Task: estimate the DFT (r2SCAN) result for Pd3Bi2 (Ibam).
Answer: formation enthalpy -0.26 eV atom⁻¹

Q: What does G0W0 from r2SCAN give for tetragonal W2GeAs3 (P-4m2)?
A: The G0W0 quasiparticle lifetime of electrons 2 eV above the Fermi level is 3.9 fs, the hot-electron inelastic mean free path at 2 eV calculated with G0W0 is 1.7 nm, the hot-electron inelastic mean free path at 5 eV calculated with G0W0 is 0.7 nm, the inelastic lifetime τ of 2 eV holes in the G0W0 approximation is 7.9 fs and the hot-hole inelastic mean free path λh at 2 eV from one-shot GW is 3.6 nm.

Q: What does DFT (r2SCAN) give for the (221) face of tetragonal Nb2CuSi2 (P4/mbm)?
A: The electron work function is 4.46 eV.

Q: What does AMSET without the carriers' screening of phonons (r2SCAN's bands fitted to HSE06's, with spin-orbit coupling) give for hexagonal Ba3As2P (P-62m)?
A: The fraction of electron scattering due to polar phonons in the pure crystal at 600 K is 95 %, the n-type power factor anisotropy at 600 K (AMSET, best-axis peak over worst-axis value at the same doping) is 20.4, the AMSET power factor at 600 K and optimal electron doping along the most favourable axis is 16.3 μW/(cm K²), the AMSET n-type conductivity at 600 K for n = 10¹⁹ cm⁻³ is 49 S/cm and the electron mobility at n = 10¹⁹ cm⁻³ and 600 K (AMSET) is 31 cm2/V·s.

Task: estimate the DFT (r2SCAN) result for the (101) face of monoclinic La(IO3)3 (Cc) (remark: perhaps lowered by a distortion).
Answer: surface formation energy 0.43 J m-2

Task: estimate the r2SCAN+rVV10 result for the (10-10) surface of Y10In3Bi3 (P-62m).
Answer: electron work function 4.08 eV

Q: What does LDA against the same mixture relaxed again give for Ni4Al (I4/m) (compare: mixture)?
A: The LDA energy relative to the mixture of competing phases is 25 meV/atom.

Q: What does r2SCAN, from the optical spectrum give for rhombohedral SrRu2O8 (R-3)?
A: The intraband plasma energy ħω_p is 0.63 eV.